Crystal  Space group  Case  Method  Result
SiGe  Pmma, no. 51  -  DFT-PBEsol  d_max from Ge to its first coordination shell 2.442 angstrom
Ni3PtGeSi3  Pm, no. 6  -3% uniaxial strain parallel to [100]  DFT-PBEsol  d_max from Ge to its first coordination shell 2.574 angstrom; mean lateral strain ε_lat 1.120 %